Relaxed structures from a DFT study of Au on Si's site next to interstitial vanadium (V, which isn't a vacancy) in Si (Fd-3m)

They can include metastable forms and reference structures, such as a clean host or a free molecule. Learned potentials proposed many of the starting structures, and made any amorphous part.

A periodic cell (AuSi255V, charge -1, net moment 3 μB), relaxed in HSE06:
257
Lattice="-10.8781 10.8781 10.8781 10.8781 -10.8781 10.8781 10.8781 10.8781 -10.8781" pbc="T T T"
V 10.861 10.863 -8.143
Si 9.518 6.804 -6.799
Si 6.804 9.518 -6.799
Si 13.625 8.081 -5.362
Si 8.158 8.159 -5.439
Si 8.08 13.626 -5.361
Si 4.087 4.087 -4.085
Si 14.959 4.074 -4.076
Si 6.799 6.799 -4.08
Si 9.518 9.518 -4.085
Si 12.228 6.757 -4.038
Si 6.756 12.229 -4.038
Si 16.322 2.718 -2.718
Si 8.166 5.442 -2.722
Si 13.601 5.413 -2.694
Si 5.441 8.166 -2.722
Si 10.878 8.161 -2.716
Si 8.16 10.879 -2.715
Si 5.413 13.601 -2.694
Si 2.717 16.323 -2.718
Si 4.119 1.403 -1.4
Si 9.513 1.36 -1.36
Si 14.959 1.359 -1.359
Si 1.403 4.119 -1.4
Si 6.804 4.087 -1.368
Si 4.087 6.804 -1.368
Si 9.52 6.803 -1.358
Si 1.359 9.514 -1.36
Si 6.802 9.521 -1.358
Si 1.358 14.96 -1.359
Si 12.235 4.064 -1.345
Si 4.063 12.236 -1.345
Si 2.823 2.823 -0.104
Si 5.415 0.014 -0.001
Si 10.874 0.001 0.001
Si 16.321 0.001 0.002
Si 8.153 2.721 -0.002
Si 13.599 2.712 0.008
Si 0.013 5.415 -0.001
Si 10.877 5.438 0.003
Si 5.48 5.48 -0.002
Si 2.72 8.153 -0.002
Si 8.176 8.177 0.003
Si 0 10.874 0.001
Si 5.438 10.878 0.003
Si 2.711 13.6 0.008
Si 0 16.321 0.002
Au 1.487 1.489 1.231
Si 17.688 1.372 1.348
Si 4.119 4.12 1.316
Si 1.371 17.689 1.348
Si 4.066 -1.351 1.382
Si 9.512 -1.358 1.361
Si 14.956 -1.357 1.357
Si 6.788 1.363 1.357
Si 12.234 1.359 1.36
Si -1.352 4.067 1.382
Si 9.513 4.079 1.359
Si 14.959 4.079 1.361
Si 1.362 6.788 1.357
Si 6.825 6.826 1.358
Si 12.237 6.799 1.361
Si -1.359 9.513 1.361
Si 4.079 9.514 1.359
Si 9.529 9.53 1.363
Si 1.358 12.235 1.36
Si 6.798 12.238 1.361
Si -1.358 14.957 1.357
Si 4.078 14.96 1.361
Si 10.874 -2.719 2.718
Si 16.312 -2.717 2.719
Si 2.704 -0.022 2.742
Si 8.15 0.003 2.716
Si 13.596 0.005 2.714
Si 19.029 0.004 2.716
Si -0.023 2.705 2.742
Si 5.415 2.721 2.705
Si 10.874 2.719 2.718
Si 16.32 2.718 2.719
Si 2.72 5.415 2.705
Si 8.154 5.439 2.721
Si 13.598 5.439 2.721
Si 0.002 8.151 2.716
Si 5.438 8.155 2.721
Si 10.879 8.159 2.723
Si -2.719 10.875 2.718
Si 2.718 10.874 2.718
Si 8.159 10.88 2.723
Si 0.005 13.597 2.714
Si 5.438 13.599 2.721
Si -2.718 16.313 2.719
Si 2.717 16.321 2.719
Si 0.003 19.03 2.716
Si 9.518 -4.082 4.081
Si 14.955 -4.075 4.077
Si 6.795 -1.36 4.079
Si 12.234 -1.348 4.068
Si 4.066 1.338 4.071
Si 9.512 1.359 4.077
Si 14.956 1.363 4.077
Si 1.337 4.067 4.071
Si 6.785 4.069 4.069
Si 12.236 4.076 4.076
Si -1.361 6.795 4.079
Si 4.068 6.786 4.069
Si 9.516 6.796 4.079
Si -4.083 9.519 4.081
Si 1.358 9.513 4.078
Si 6.796 9.517 4.079
Si -1.349 12.235 4.068
Si 4.076 12.236 4.076
Si -4.076 14.956 4.077
Si 1.362 14.957 4.077
Si 1.467 -1.433 4.152
Si -1.434 1.468 4.152
Si 10.876 -5.44 5.443
Si 8.157 -2.718 5.437
Si 13.593 -2.701 5.42
Si 0.003 0.004 5.446
Si 5.441 0.009 5.437
Si 10.874 0.001 5.438
Si 16.312 0.001 5.437
Si 2.723 2.724 5.419
Si 8.151 2.718 5.434
Si 13.596 2.72 5.439
Si 0.008 5.442 5.437
Si 5.436 5.437 5.432
Si 10.877 5.435 5.435
Si -2.719 8.158 5.437
Si 2.718 8.152 5.435
Si 8.16 8.16 5.44
Si -5.44 10.877 5.443
Si 0.001 10.875 5.438
Si 5.434 10.878 5.435
Si -2.702 13.594 5.42
Si 2.72 13.597 5.439
Si 0 16.313 5.437
Si 9.528 -6.809 6.812
Si 6.804 -4.082 6.801
Si 12.239 -4.052 6.772
Si 4.092 -1.356 6.807
Si 9.518 -1.362 6.801
Si 14.955 -1.358 6.794
Si 1.371 1.372 6.787
Si 6.802 1.354 6.803
Si 12.236 1.36 6.799
Si -1.357 4.093 6.807
Si 4.075 4.076 6.791
Si 9.515 4.074 6.792
Si 14.952 4.082 6.802
Si -4.082 6.804 6.801
Si 1.354 6.803 6.803
Si 6.796 6.797 6.793
Si 12.232 6.794 6.794
Si -6.81 9.529 6.811
Si -1.362 9.519 6.801
Si 4.073 9.515 6.792
Si 9.518 9.518 6.802
Si -4.053 12.24 6.771
Si 1.359 12.236 6.798
Si 6.794 12.232 6.794
Si -1.358 14.956 6.794
Si 13.599 -5.398 8.118
Si -5.399 13.6 8.117
Si 10.892 -8.157 8.182
Si 8.164 -5.441 8.161
Si 5.445 -2.722 8.164
Si 10.876 -2.723 8.159
Si 2.717 0.001 8.154
Si 8.162 0 8.163
Si 13.594 -0.001 8.159
Si 0 2.718 8.155
Si 5.437 2.718 8.153
Si 10.876 2.721 8.159
Si -2.723 5.446 8.164
Si 2.717 5.437 8.153
Si 8.155 5.433 8.152
Si -5.442 8.165 8.161
Si -0.001 8.162 8.163
Si 5.432 8.156 8.152
Si 10.887 8.16 8.156
Si -8.158 10.892 8.182
Si -2.724 10.877 8.159
Si 2.72 10.877 8.159
Si 8.16 10.887 8.156
Si -0.001 13.595 8.159
Si 6.806 -6.802 9.522
Si 4.081 -4.083 9.523
Si 9.528 -4.092 9.528
Si 1.362 -1.357 9.519
Si 6.804 -1.363 9.524
Si -1.358 1.363 9.519
Si 4.078 1.359 9.516
Si 9.521 1.358 9.521
Si -4.084 4.082 9.523
Si 1.358 4.079 9.516
Si 6.795 4.074 9.516
Si -6.803 6.807 9.522
Si -1.363 6.805 9.524
Si 4.074 6.795 9.516
Si 9.521 6.79 9.505
Si -4.093 9.529 9.528
Si 1.358 9.522 9.521
Si 6.79 9.522 9.505
Si 12.215 9.527 9.531
Si 9.526 12.216 9.531
Si 8.08 8.08 10.849
Si 8.178 -8.155 10.874
Si 5.444 -5.441 10.88
Si 2.72 -2.72 10.879
Si 8.162 -2.726 10.879
Si 0.004 0.005 10.879
Si 5.438 -0.001 10.877
Si -2.721 2.72 10.879
Si 2.711 2.712 10.876
Si 8.158 2.719 10.877
Si -5.442 5.445 10.88
Si -0.002 5.439 10.877
Si 5.413 5.413 10.874
Si -8.155 8.179 10.874
Si -2.727 8.163 10.879
Si 2.718 8.158 10.877
Si 10.855 10.856 10.892
Si 9.445 9.445 12.129
Si 6.794 -4.075 12.243
Si 4.076 -1.356 12.239
Si 1.358 1.359 12.241
Si 6.798 1.358 12.238
Si -1.357 4.076 12.239
Si 4.063 4.064 12.24
Si -4.076 6.794 12.243
Si 1.358 6.799 12.238
Si 6.756 6.757 12.247
Si 8.16 -5.436 13.588
Si 5.434 -2.716 13.598
Si 2.718 0.001 13.601
Si 0 2.718 13.601
Si 5.438 2.717 13.598
Si -2.716 5.435 13.598
Si 2.716 5.438 13.598
Si -5.437 8.161 13.588
Si 6.79 -6.786 14.954
Si 4.073 -4.073 14.96
Si 1.358 -1.358 14.963
Si -1.359 1.359 14.963
Si 4.079 1.36 14.962
Si -4.074 4.074 14.96
Si 1.359 4.079 14.962
Si -6.786 6.79 14.953
Si 5.432 -5.433 16.32
Si 2.718 -2.715 16.324
Si 0.003 0.003 16.325
Si -2.716 2.718 16.324
Si 2.72 2.721 16.322
Si -5.433 5.433 16.32
Si 5.441 5.442 16.309
Si 1.362 1.363 17.687

A periodic cell (AuSi255V, charge +1, net moment 1 μB), relaxed in DD-r2SCAN (8.5% exact exchange):
257
Lattice="-10.8755 10.8755 10.8755 10.8755 -10.8755 10.8755 10.8755 10.8755 -10.8755" pbc="T T T"
Si 8.161 10.876 -8.156
Si 6.807 9.514 -6.795
Si 12.222 9.515 -6.795
Si 8.159 8.151 -5.432
Si 13.578 8.155 -5.436
Si 5.454 10.875 -5.433
Si 10.868 10.875 -5.433
Si 9.511 4.07 -4.07
Si 6.803 6.79 -4.071
Si 12.223 6.797 -4.077
Si 4.106 9.525 -4.056
Si 9.513 9.513 -4.071
Si 6.804 12.24 -4.071
Si 4.093 14.965 -4.067
Si 5.43 2.714 -2.713
Si 10.868 2.707 -2.707
Si 2.719 5.431 -2.712
Si 8.154 5.427 -2.707
Si 13.595 5.444 -2.725
Si 5.451 8.148 -2.704
Si 10.869 8.151 -2.71
Si 2.74 10.874 -2.697
Si 8.158 10.875 -2.712
Si 5.445 13.598 -2.711
Si 2.718 16.315 -2.717
Si 12.223 4.09 -1.371
Si 4.076 6.796 -1.355
Si 9.511 6.789 -1.351
Si 1.361 14.952 -1.36
Si 9.495 1.361 -1.334
Si 6.79 4.068 -1.349
Si 6.803 9.516 -1.349
Si 12.221 9.514 -1.349
Si 4.092 12.239 -1.345
Si 13.66 2.773 -0.054
Si 2.703 2.72 -0.001
Si 8.11 2.68 0.039
Si 5.43 5.432 0.005
Si 10.868 5.426 0.012
Si 2.714 8.157 0
Si 8.157 8.152 0.008
Si 13.59 8.156 0.001
Si 0 10.877 -0.001
Si 5.444 10.874 0.01
Si 10.868 10.876 0.008
Si 2.719 13.594 0.002
Si 2.696 19.027 -0.004
Si 12.327 1.42 1.299
Si 6.694 1.342 1.377
Si 1.347 1.361 1.359
Si 17.682 1.361 1.358
Si 4.045 4.095 1.358
Si 9.495 4.054 1.358
Si 14.982 4.101 1.369
Si 1.346 6.808 1.358
Si 6.793 6.792 1.36
Si 12.232 6.795 1.361
Si 4.076 9.515 1.36
Si 9.513 9.514 1.365
Si 1.359 12.234 1.36
Si 6.797 12.238 1.366
Si 4.073 14.956 1.363
Si 1.346 17.665 1.358
Si 2.7 0 2.719
Au 8.154 0 2.719
V 10.905 0.001 2.719
Si 13.652 0 2.719
Si -0.007 2.724 2.718
Si 5.385 2.728 2.715
Si 16.329 2.723 2.718
Si 10.917 2.76 2.727
Si -2.718 5.444 2.718
Si 8.155 5.433 2.719
Si 2.697 5.451 2.72
Si 13.616 5.459 2.717
Si -0.007 8.164 2.72
Si 5.435 8.153 2.718
Si 10.875 8.156 2.721
Si -2.72 10.875 2.719
Si 2.718 10.876 2.719
Si 8.156 10.876 2.719
Si -0.007 13.587 2.719
Si 5.435 13.598 2.721
Si -2.718 16.307 2.72
Si 2.697 16.3 2.719
Si -0.007 19.027 2.72
Si 9.495 -4.053 4.081
Si 12.327 -1.42 4.139
Si 6.693 -1.342 4.062
Si -1.36 1.362 4.081
Si 4.045 1.366 4.085
Si 9.544 1.424 4.143
Si 14.975 1.375 4.094
Si -4.071 4.086 4.084
Si 1.346 4.086 4.081
Si 6.776 4.075 4.056
Si 12.281 4.098 4.086
Si -1.363 6.805 4.081
Si 4.073 6.795 4.075
Si 9.516 6.793 4.075
Si -4.078 9.522 4.082
Si 1.359 9.517 4.079
Si 6.797 9.513 4.072
Si -1.362 12.23 4.08
Si 4.076 12.236 4.079
Si -4.073 14.944 4.079
Si 1.346 14.943 4.08
Si -1.362 17.666 4.082
Si 4.045 17.656 4.08
Si 5.43 -5.432 5.434
Si 10.868 -5.426 5.426
Si 8.11 -2.68 5.4
Si 5.385 -0.004 5.448
Si -2.717 2.722 5.442
Si 2.696 2.724 5.443
Si 13.618 2.73 5.449
Si -5.43 5.446 5.441
Si -0.007 5.445 5.442
Si 5.432 5.434 5.435
Si 10.879 5.436 5.43
Si -2.72 8.162 5.442
Si 2.719 8.157 5.436
Si 8.155 8.153 5.433
Si -5.441 10.877 5.442
Si 0 10.874 5.439
Si 5.444 10.877 5.429
Si 10.868 10.875 5.43
Si -2.718 13.587 5.443
Si 2.714 13.594 5.439
Si -5.425 16.299 5.447
Si -0.006 16.305 5.444
Si 13.66 -2.773 5.493
Si 10.917 0.008 5.479
Si 8.115 2.739 5.459
Si 9.511 -6.789 6.79
Si 6.79 -4.068 6.787
Si 12.223 -4.09 6.81
Si 4.045 -1.361 6.814
Si 9.495 -1.361 6.773
Si 6.776 1.337 6.794
Si 1.346 1.361 6.805
Si 12.281 1.367 6.818
Si -1.36 4.083 6.803
Si 4.072 4.074 6.793
Si 9.526 4.078 6.797
Si -4.077 6.806 6.804
Si 1.361 6.799 6.799
Si 6.799 6.79 6.789
Si 12.236 6.796 6.795
Si -1.36 9.52 6.801
Si 4.092 9.512 6.784
Si 9.512 9.514 6.79
Si -4.082 12.235 6.803
Si 1.356 12.233 6.8
Si 6.803 12.235 6.788
Si -6.8 14.95 6.799
Si 4.076 14.955 6.794
Si 8.154 -5.427 8.146
Si 10.868 -2.707 8.145
Si 5.445 8.154 8.149
Si 10.868 8.153 8.149
Si 2.74 10.878 8.136
Si 5.451 13.603 8.143
Si 5.43 -2.714 8.151
Si 2.697 0 8.17
Si 8.155 0 8.152
Si -0.007 2.722 8.165
Si 5.432 2.716 8.153
Si 10.879 2.711 8.155
Si -2.721 5.441 8.161
Si 2.718 5.436 8.155
Si 8.155 5.434 8.154
Si -5.444 8.16 8.161
Si 0.004 8.164 8.159
Si -2.72 10.875 8.162
Si 8.158 10.876 8.151
Si 6.803 -6.79 9.51
Si 12.223 -6.797 9.516
Si 4.076 -4.074 9.515
Si 9.511 -4.07 9.508
Si 6.793 -1.36 9.511
Si 12.232 -1.358 9.514
Si -1.363 1.362 9.524
Si 4.073 1.356 9.515
Si 9.516 1.356 9.513
Si -4.077 4.085 9.525
Si 1.361 4.08 9.519
Si 6.799 4.07 9.51
Si -6.804 6.802 9.521
Si -1.349 6.798 9.517
Si 4.093 6.786 9.506
Si 9.516 6.792 9.512
Si -4.1 9.539 9.52
Si 1.406 9.509 9.497
Si 6.804 9.511 9.509
Si 12.222 9.514 9.509
Si -6.83 12.237 9.5
Si 4.106 12.226 9.494
Si 0.041 10.868 10.835
Si 8.159 -8.151 10.87
Si 5.451 -5.424 10.867
Si 10.869 -5.43 10.87
Si 8.157 -2.712 10.871
Si 5.435 -0.001 10.873
Si -2.72 2.722 10.882
Si 2.719 2.717 10.876
Si 8.155 2.713 10.873
Si -5.444 5.442 10.879
Si 0.004 5.44 10.884
Si 5.445 5.43 10.873
Si 10.868 5.43 10.873
Si -2.76 8.136 10.856
Si 2.742 8.146 10.865
Si 8.159 8.153 10.873
Si -5.49 10.879 10.867
Si 5.454 10.877 10.872
Si 10.868 10.876 10.871
Si 9.513 -6.791 12.233
Si 6.803 -4.069 12.235
Si 4.076 -1.36 12.235
Si 9.514 -1.355 12.234
Si 1.359 1.359 12.236
Si 6.797 1.353 12.232
Si -1.36 4.082 12.239
Si 4.092 4.064 12.231
Si 9.512 4.071 12.233
Si 1.406 6.777 12.228
Si 6.804 6.79 12.231
Si -6.831 9.51 12.229
Si -1.331 9.452 12.171
Si 4.1 9.501 12.22
Si 9.515 9.514 12.233
Si -4.1 6.801 12.258
Si 5.444 -2.709 13.593
Si 2.718 0 13.595
Si 0 2.72 13.594
Si 5.444 2.709 13.596
Si -2.72 5.443 13.595
Si 2.74 5.416 13.597
Si -5.491 8.147 13.599
Si 0.041 8.116 13.587
Si 5.454 8.152 13.596
Si -1.362 1.361 14.949
Si 4.106 6.775 14.946
Si 4.092 -4.064 14.958
Si 1.359 -1.359 14.954
Si 4.076 1.36 14.955
Si -4.082 4.084 14.954
Si 1.356 4.081 14.953
Si 2.719 -2.717 16.314
Si -2.718 2.724 16.306
Si 2.714 2.719 16.313
Si 4.073 -1.356 17.675
Si 1.346 1.361 17.663
Si 2.697 0 19.02
Si -0.006 2.724 19.024
Si -1.362 1.362 20.386

A periodic cell (AuSi255V, net moment 2 μB), relaxed in DD-r2SCAN (8.5% exact exchange):
257
Lattice="-10.8755 10.8755 10.8755 10.8755 -10.8755 10.8755 10.8755 10.8755 -10.8755" pbc="T T T"
Si 9.517 9.523 -9.509
Si 10.875 8.156 -8.156
Si 8.158 10.881 -8.151
Si 9.515 6.797 -6.797
Si 14.944 6.794 -6.795
Si 6.799 9.518 -6.795
Si 10.874 5.437 -5.437
Si 8.157 8.156 -5.436
Si 5.44 10.876 -5.436
Si 4.079 4.074 -4.076
Si 9.514 4.078 -4.076
Si 14.954 4.08 -4.082
Si 6.801 6.794 -4.075
Si 12.231 6.801 -4.08
Si 4.093 9.523 -4.061
Si 9.515 9.52 -4.08
Si 6.797 12.237 -4.075
Si 5.436 2.718 -2.715
Si 10.877 2.72 -2.719
Si 2.721 5.432 -2.712
Si 8.158 5.437 -2.714
Si 13.597 5.444 -2.724
Si 5.445 8.152 -2.71
Si 10.873 8.162 -2.722
Si 2.722 10.881 -2.71
Si 8.155 10.875 -2.717
Si 5.433 13.595 -2.718
Si 4.069 1.361 -1.362
Si 9.503 1.376 -1.354
Si 1.356 4.076 -1.356
Si 6.795 4.079 -1.356
Si 12.23 4.092 -1.367
Si 4.078 6.797 -1.354
Si 9.517 6.805 -1.364
Si 1.359 9.516 -1.359
Si 6.801 9.515 -1.352
Si 4.083 12.234 -1.352
Si 6.794 14.953 -1.358
Si 4.069 17.672 -1.36
Si 13.668 2.755 -0.066
Si -0.001 0 0
Si 5.424 0.009 0.003
Si 16.32 0.001 0.001
Si 2.715 2.72 0.003
Si 8.151 2.727 0.012
Si -0.003 5.434 0.006
Si 5.436 5.437 0.006
Si 10.869 5.447 -0.003
Si 2.717 8.158 0.002
Si 8.156 8.153 0.005
Si 5.441 10.876 0.005
Si 10.873 10.873 0.002
Si 2.712 13.594 -0.005
Si 8.154 13.594 0.002
Si 5.426 16.308 -0.003
Si 2.714 19.033 0.001
Si 12.316 1.441 1.291
Si 4.073 -1.358 1.361
Si 6.801 1.35 1.361
Si 1.357 1.359 1.36
Si 17.675 1.361 1.362
Si -1.361 4.076 1.364
Si 4.078 4.074 1.364
Si 9.532 4.075 1.355
Si 14.969 4.095 1.367
Si 1.358 6.796 1.36
Si 6.802 6.789 1.367
Si 12.235 6.797 1.36
Si 4.079 9.515 1.361
Si 9.516 9.512 1.362
Si 1.356 12.234 1.356
Si 6.798 12.234 1.364
Si 4.069 14.95 1.36
Si 1.355 17.669 1.357
Si 5.424 -2.717 2.728
Si 16.32 -2.719 2.72
Si 2.716 0.003 2.722
V 10.877 -0.026 2.694
Si 13.621 0.004 2.723
Si -0.001 2.719 2.721
Si 5.44 2.721 2.727
Si 10.897 2.719 2.683
Si 16.316 2.72 2.72
Si -2.72 5.44 2.719
Si 2.716 5.439 2.72
Si 8.155 5.421 2.727
Si 13.598 5.446 2.725
Si -0.003 8.158 2.717
Si 5.436 8.155 2.719
Si 10.872 8.151 2.722
Si -2.719 10.877 2.717
Si 2.717 10.877 2.717
Si 8.157 10.873 2.721
Si -0.002 13.594 2.716
Si 5.436 13.595 2.718
Si -2.717 16.312 2.719
Si 2.713 16.311 2.719
Si 8.151 0.041 2.761
Si 9.503 -4.073 4.095
Si 1.357 -1.359 4.078
Si 6.801 -1.358 4.069
Si -1.359 1.363 4.083
Si 4.077 1.361 4.08
Si 14.954 1.375 4.094
Si -4.079 4.081 4.081
Si 1.358 4.079 4.08
Si 6.749 4.117 4.099
Si 12.237 4.068 4.055
Si -1.361 6.799 4.078
Si 4.051 6.822 4.079
Si 9.512 6.789 4.079
Si -4.077 9.52 4.078
Si 1.348 9.527 4.076
Si 6.797 9.513 4.078
Si 12.232 9.512 4.078
Si -1.361 12.236 4.076
Si 4.077 12.235 4.077
Si 9.515 12.232 4.08
Si -4.068 14.942 4.076
Si 1.355 14.952 4.078
Si 12.316 -1.428 4.161
Au 9.441 1.496 4.215
Si 5.436 -5.434 5.437
Si 10.877 -5.438 5.439
Si 2.715 -2.717 5.439
Si 8.151 -2.708 5.447
Si -0.001 0.002 5.438
Si 5.44 0.007 5.44
Si 10.897 -0.036 5.438
Si -2.721 2.721 5.44
Si 2.716 2.721 5.44
Si 13.581 2.722 5.441
Si -0.003 5.439 5.437
Si 10.864 5.415 5.43
Si 16.308 5.438 5.439
Si 5.396 5.474 5.44
Si -2.722 8.158 5.437
Si 2.7 8.174 5.437
Si 8.155 8.153 5.438
Si 13.588 8.151 5.438
Si -5.44 10.874 5.439
Si -0.006 10.881 5.437
Si 5.439 10.876 5.434
Si 10.873 10.873 5.438
Si -2.715 13.589 5.44
Si 2.718 13.596 5.436
Si -5.418 16.293 5.443
Si 13.668 -2.785 5.474
Si 8.025 2.803 5.522
Si 9.514 -6.796 6.798
Si 6.795 -4.075 6.798
Si 12.23 -4.087 6.811
Si 4.078 -1.356 6.793
Si 9.532 -1.364 6.795
Si 12.237 1.336 6.787
Si 1.358 1.36 6.799
Si 6.749 1.38 6.836
Si -1.359 4.078 6.798
Si 4.07 4.083 6.802
Si 9.486 4.093 6.812
Si 14.947 4.078 6.797
Si -4.082 6.798 6.796
Si 1.355 6.8 6.797
Si 6.791 6.799 6.799
Si 12.224 6.784 6.787
Si -1.364 9.52 6.796
Si 4.078 9.517 6.793
Si 9.514 9.512 6.797
Si -4.081 12.236 6.799
Si 1.357 12.237 6.795
Si 6.807 12.233 6.786
Si 8.155 0.008 8.141
Si 10.864 2.711 8.135
Si 2.723 10.879 8.148
Si 5.458 13.6 8.136
Si 10.874 -8.156 8.156
Si 8.158 -5.433 8.156
Si 5.436 -2.713 8.156
Si 10.869 -2.722 8.167
Si 2.716 0 8.158
Si -0.003 2.718 8.159
Si 5.396 2.72 8.193
Si -2.725 5.434 8.153
Si 2.71 5.44 8.159
Si 13.586 5.436 8.155
Si 8.154 5.459 8.178
Si -5.449 8.154 8.151
Si -0.003 8.162 8.154
Si 5.437 8.161 8.157
Si 10.874 8.151 8.154
Si -2.719 10.879 8.158
Si 8.158 10.875 8.155
Si 9.515 -9.516 9.516
Si 6.801 -6.795 9.514
Si 4.078 -4.073 9.516
Si 9.517 -4.083 9.524
Si 1.358 -1.359 9.516
Si 6.802 -1.352 9.508
Si -1.361 1.359 9.519
Si 4.051 1.36 9.541
Si 9.513 1.36 9.509
Si 1.355 4.078 9.52
Si 6.791 4.08 9.518
Si 12.224 4.068 9.503
Si -1.353 6.788 9.507
Si 4.08 6.794 9.514
Si 9.514 6.811 9.53
Si -4.102 9.532 9.504
Si 1.371 9.512 9.51
Si 6.8 9.516 9.517
Si 12.231 9.514 9.513
Si 4.114 12.227 9.483
Si -2.778 8.113 10.833
Si 0.007 10.882 10.848
Si 8.157 -8.155 10.875
Si 5.445 -5.429 10.871
Si 2.717 -2.718 10.877
Si 8.156 -2.714 10.872
Si 5.436 0 10.874
Si 10.872 0.002 10.871
Si 2.7 2.718 10.893
Si 8.155 2.718 10.872
Si -0.003 5.434 10.881
Si 5.437 5.438 10.88
Si 10.874 5.434 10.87
Si 2.722 8.153 10.872
Si 8.159 8.167 10.886
Si 6.801 -4.071 12.235
Si 4.079 -1.359 12.235
Si 9.516 -1.358 12.232
Si 1.348 1.357 12.246
Si 6.797 1.359 12.232
Si -1.364 4.077 12.239
Si 4.078 4.074 12.236
Si 9.514 4.077 12.231
Si 1.371 6.791 12.231
Si 6.8 6.798 12.235
Si -1.413 9.453 12.172
Si 4.08 9.51 12.229
Si -4.102 6.785 12.252
Si 5.441 -2.714 13.595
Si 2.717 -0.003 13.597
Si -0.006 2.717 13.601
Si 5.439 2.714 13.595
Si -2.719 5.438 13.598
Si 2.723 5.429 13.598
Si 0.007 8.129 13.601
Si 4.114 6.764 14.947
Si 4.083 -4.071 14.953
Si 4.077 1.358 14.955
Si -4.081 4.079 14.955
Si 1.357 4.076 14.956
Si -2.715 2.72 16.308
Si 2.718 2.717 16.315
Si 4.069 -1.36 17.669
Si 1.355 1.358 17.672
Si 2.713 0 19.031
